First-principles data

CaGeVO$_5$ (C2/c, No. 15) by r2SCAN+U (remark: elastically unstable) → density 4.28 g/cm³
Mn$_3$As (Cmcm, No. 63) by DFT (r2SCAN) → density 6.51 g/cm³